compound	system	theory	remark	result
OH-terminated α-cristobalite SiO₂(101), 4.9 single SiOH/nm²	reaction O-TaCl4* + AlHMe2 → O-TaHCl3* + AlMe2Cl (ligand swap with a co-reactant; following O-H* + TaCl5 → O-TaCl4* + HCl; the grafted Ta is bonded to one O and one OH of the surface), 1.63 nm² cell	HSE06-D3(BJ)//r2SCAN+rVV10	not checked against measurements; the saddle may be that of another motion	ΔE‡ (largest minimum-to-saddle-point energy rise) 0.52 eV; TS energy vs. separated reactants -0.92 eV; reverse activation barrier measured from the adsorbed final state 0.83 eV; overall energy barrier including desorption (largest rise from any state to a later one) 1.32 eV
(2×1) Ge(100) with one fluorine atom chemisorbed on each atom of the surface dimers	etch step (*Ge)2(*GeF)GeF + H(g) → (*Ge)2GeHF + *GeF• (H• breaking the Ge-Ge dimer bond), 1.28 nm² cell	r2SCAN+rVV10	this method missed its lab check on barriers; for an etchant aimed at that atom, though a free one may go elsewhere; no saddle was found; semilocal DFT tends to lower or remove radicals' barriers	kinetic barrier from the starting point of the reaction pathway 0.00 eV